Computed values

Formula	Symmetry	Theory	Result
cubic Rb2SiH6	Fm-3m, No. 225	AM05	wavenumber of the lowest-lying optical phonon at the Brillouin zone centre (negative if imaginary) 80.57 cm-1
monoclinic BaSrHf3O8	Cm, No. 8	MACE-MPA-0 (machine-learned potential)	ΔEf -3.53 eV atom⁻¹